First-principles data

vdW-DF2 predicts that Au3SF2 [Immm] has a softest optical mode frequency at q = 0 (negative if unstable) of -87.10 1/cm.